According to DFT (PBEsol), AsCd<sub>2</sub>I in R-3m (-2% equibiaxial strain in (10-10)) has a cell parameter a of 4.185 Å, a unit cell dimension c of 20.59 Å, a ρ of 6.950 g/cc, an average nearest-neighbor distance of 2.834 Å, a smallest first-neighbour distance of iodine of 3.146 Å and a longest center-to-vertex distance in the I coordination polyhedron of 3.261 Å.
According to DFT (r2SCAN), Sn<sub>2</sub>ZnO<sub>3</sub> (tin zinc oxide) in C2/m has a cell parameter a of 9.505 Å, a b lattice parameter of 5.385 Å, a unit cell dimension c of 8.215 Å, a ρ of 5.982 g/cc, an average nearest-neighbor distance of 2.107 Å and a ∠(a, c) of the conventional cell of 112.1 °.